According to HSE06 hybrid DFT, Ir2 Ni1 (P-3m1, trigonal) ((11-20)-plane biaxial strain: +1.5%, cell clamped out of plane) has a N(E) within ~0.2 eV of E$_{F}$ of 0.739 states/eV per atom, an average band velocity magnitude at E$_{F}$ of 6.095 10⁵ m/s, an energy difference ΔE with respect to the unstrained lattice of 14.04 meV per atom and an average in-plane stress (tensile positive) of 11.03 GPa.
According to HSE06 hybrid DFT, Co2 Pd5 Sn1 (I4/mmm, tetragonal) has a N(E) within ~0.2 eV of E$_{F}$ of 0.296 states/eV per atom, a spin polarization ratio near the Fermi energy of -15.14 % and a largest on-site spin moment of 2.502 Bohr magnetons.